α-cristobalite SiO2(101) with 4.9 single silanols per nm², reaction O-H* + SiMe3(OMe) + H2O → O-SiMe3* + MeOH + H2O (first ligand exchange), 1.63 nm² cell by ωB97M-V//r2SCAN+rVV10 (remark: not checked against measurements) → coadsorption energy E$_{co}$-ads of both molecules before they react, negative if bound -1.50 eV, energy of reaction between isolated reactants and isolated products -0.42 eV, energy of reaction from isolated reactants to isolated products, at the best site identified -0.49 eV, pre-desorption reaction energy, from separated reactants to adsorbed products -1.49 eV, overall ΔE for desorbing the two volatile by-products 1.07 eV